Computed values

| Compound | Method | Remark | Result |
|---|---|---|---|
| Si0.87Al0.13O0.578N0.904 glass | r²SCAN+rVV10 | a learned potential made the glass | mass density (ρ) 2.90 g cm⁻³ |
| (SiO2)0.81(Al2O3)0.107(P2O5)0.083 glass | r²SCAN with HSE06's shift | a learned potential made the glass | calculated Tauc-plot optical bandgap 7.299 eV; RI at 633 nm 1.475 |